DFT results

HISS gives a (110) slab of HfPd4Zn5 in P4/mmm, No. 123 (6.5-Å-thick slab) a WF of 4.44 eV.

TM predicts that a neutral Se self-interstitial in Cd4HgSSe4 in Imm2, No. 44 (30 atoms per supercell, pure elements as reference) (remark: doubtful: it includes the strain energy of another functional's geometry) has a defect formation energy of 1.00 eV.

vdW-DF-cx predicts that a (11-20) slab of InSnY in P3m1, No. 156 (11.4-Å-thick slab) has a calculated bandgap of 0.00 eV.

HSE06 gives CrV8 in I4/mmm, No. 139 a calculated bandgap of 0.00 eV.

r²SCAN predicts that neutral antisite Ga on the Br sublattice (site 1 of 2) in AgBr2GaI2 in P1, No. 1 (30 atoms per supercell, pure elements as reference) has a defect formation energy of 2.68 eV.

PET-MAD-S 1.6 (machine-learned potential) gives Br3CsCuFr3 in Amm2, No. 38 a formation energy from the elements of -1.35 eV/atom.

LDA predicts that Br2Cl2CuRb2 in Cmce, No. 64 has a maximum spin magnetic moment on a single atom of 0.446 μB.

r²SCAN predicts that a (10-10) slab of AsS2Y3 in P-3m1, No. 164 (13.6-Å-thick slab) has a DOS within ~0.2 eV of EF of 0.377 states/eV per atom.

r2SCAN+SOC gives MgHf2Pd9 in P4/mmm a DOS within ~0.4 eV of EF of 0.488 states/eV per atom.

r²SCAN gives Hf substituting for Ta (4-fold site) in Ta5B2P in Fmmm (1 in 20) a substitutional energy of 0.66 eV.

PBEsol gives Sb at the Te position in AgLaSSrTe2 in Cmcm, No. 63 (on 1 of 12 sublattice sites) (remark: doubtful) a net spin magnetization integrated over the cell of 0.228 μB and a maximum spin magnetic moment on a single atom of 0.055 μB.

LDA predicts that CdHg2MgTe4 in R3m, No. 160 has a calculated E_gap (HOMO-LUMO) of 0.000 eV and a calculated widest DOS gap near the Fermi level EF of 0.229 eV.

WC gives Nb2Ni2GeSi in P4mm a DOS within ~0.4 eV of EF of 0.708 states/eV per atom.

LDA gives a sheet of HfS6TaZr in Cm, No. 8 (thickness 1 layer) a calculated bandgap of 0.00 eV.

r2SCAN+D3(BJ) gives Al at the Os position in Cl6Li2Os in R-3, No. 148 (on 1 of 4 sublattice sites) a substitutional energy of -4.83 eV.

HSE06 gives the (110) surface of Fr2NaFeCl6 in Fm-3m (7.3 Å film) an average nearest-neighbor distance of 2.666 angstrom, a geometric slab thickness excluding atomic radii of 6.908 angstrom and a shortest interatomic contact of 2.262 angstrom.

rev-vdW-DF2 predicts that the (010) surface of BaAs3 in P21/c (3.9 Å film) (remark: doubtful: it includes the strain energy of another functional's geometry) has a specific surface energy of 0.58 J m-2.

MACE-MPA-0 (machine-learned potential) gives a neutral O vacancy (3-fold site) in La4O12Zr3 in R-3, No. 148 (38 atoms per supercell, pure elements as reference) a defect formation energy of 6.22 eV.

PBEsol gives a (001) slab of NTi2Zn in Cmcm, No. 63 (8.3-Å-thick slab) a specific surface energy of 1.89 J m-2.

r²SCAN predicts that Cu2HgSnS4 in Pmn21 has a formation energy from the elements of -0.40 eV/atom.

r2SCAN+D3(BJ) predicts that Se4Ta7Y in Amm2, No. 38 (middle impurity pair) (remark: doubtful) has a pair binding energy (negative = bound) of 0.131 eV.

AM05 predicts that Sb at the Te position in stannite-type Cu2SiTe4Zn (on 1 of 16 sublattice sites) has a calculated E_gap (HOMO-LUMO) of 0.000 eV.

HSE12 predicts that a (100) slab of F6MgRa2 in I4/mmm, No. 139 (4.1-Å-thick slab) has a calculated bandgap of 8.40 eV.

SOGGA gives Mo5Ta3 in Im-3m, No. 229 a formation energy from the elements of -0.16 eV/atom.

PBEsol predicts that dilithium tungstate(IV) has a formation energy from the elements of -2.29 eV/atom. When Li2WO4 (R-3) is measured, the formation enthalpy is -1603 kJ/mol.

r2SCAN+SOC predicts that S at the C position (next to 2 Ge and 2 Si) in C2Ge3Si7 in Cm, No. 8 (on 1 of 6 sublattice sites) (remark: doubtful: it includes the strain energy of another functional's geometry) has a substitutional energy of -0.21 eV.

r²SCAN predicts that Cd substituting for Al (site 6 of 7) in InAl7P2As6 in Pm (1 in 14) has a substitutional energy of 1.77 eV.

r²SCAN gives Cr at the Nb position in Mo3Nb2Ti in P4/mmm, No. 123 (on 1 of 8 sublattice sites) a DOS within ~0.4 eV of EF of 0.977 states/eV per atom.

vdW-DF-cx predicts that V substituting for Cr in C15 NbCr2 in Fd-3m (1 in 16) (remark: doubtful: it includes the strain energy of another functional's geometry) has a substitutional energy of -0.22 eV.

r²SCAN gives Ba2O6RuSr in I4/m, No. 87 (remark: not the ground state) a DOS within ~0.4 eV of EF of 0.340 states/eV per atom, a degree of spin polarisation around EF of 97.85 % and a maximum spin magnetic moment on a single atom of 1.204 μB.

r2SCAN+D3(BJ)-ATM predicts that a (100) slab of BiBrSr4Te2 in I4/mmm, No. 139 (16.4-Å-thick slab) has a specific surface energy of 0.43 J m-2.

PBEsol predicts that FePd14Ta in P4/mmm, No. 123 has a DOS within ~0.4 eV of EF of 1.025 states/eV per atom, a degree of spin polarisation around EF of -10.18 % and a maximum spin magnetic moment on a single atom of 3.308 μB.